DFT results

- Sc3Hf9Al22Ga2 (No. 1), pair arrangement: intermediate: HSE06 (remark: doubtful: it includes the strain energy of another functional's geometry) energy of the pair relative to the two isolated defects -0.007 eV
- LaY5Al4 (101) surface (No. 123), d_slab = 10.5 Å: r²SCAN+rVV10 work function Φ 3.6 eV
- MgYTl, (10-10) thin film, approx. thickness 13 Å, Au instead of the outermost Tl: r²SCAN+rVV10 work function Φ 3.2 eV
- SiGeS2 (Cm): rVV10 cell volume per atom 23 Å³ per atom
- Ca4Cu2SO5 (No. 12): MACE-MPA-0 (machine-learned potential) enthalpy of formation -2.1 eV atom⁻¹
- CdSnPSb (No. 24), In dopant on a Sn site, 1 out of 8: LDA calculated energy of the lowest unoccupied state relative to the highest occupied state 0.000 eV
- β-CuSe: PBEsol electronic DOS in a window of about ±0.4 eV centered on the Fermi energy 0.415 states/eV per atom
- TlGaSe2 (No. 140): PBEsol calculated E_g 0.3 eV [measured: TlGaSe2 (monoclinic, C2/c): band gap 1.95 eV (indirect)]
- Al3As2Sb (Pmn21): r²SCAN cell volume per atom 25 Å³ per atom
- ordered Ga0.125Al0.875P (No. 111): LDA calculated max. energy gap near E_F 1.442 eV, calculated energy of the lowest unoccupied state relative to the highest occupied state 1.442 eV
- Nb8Mo, (110) thin film, approx. thickness 14 Å, Ta instead of the outermost Nb: HSE06 electronic DOS in a window of about ±0.2 eV centered on the Fermi energy 1.056 states/eV per atom
- Y2Au2SiGe (No. 8): HSE06 alloy formation enthalpy from the P63mc parent compounds YAuSi and YAuGe 1.728 meV atom⁻¹
- Sr2Au4Zn3Ga (No. 115), neutral antisite Ga on the Au sublattice (site 2 of 3), 30-atom supercell: vdW-DF3-opt2 electronic DOS in a window of about ±0.4 eV centered on the Fermi energy 0.422 states/eV per atom
- Cd4AlZn7S12 (No. 156), pair arrangement: intermediate: HSE06 (remark: doubtful: it includes the strain energy of another functional's geometry) energy of the pair relative to the two isolated defects 0.256 eV
- CaY2Au2ZnIn3 (No. 44): N12 electronic DOS in a window of about ±0.4 eV centered on the Fermi energy 0.438 states/eV per atom
- Co5Pd (10-10) surface (No. 164), d_slab = 13.1 Å: PBEsol work function Φ 4.8 eV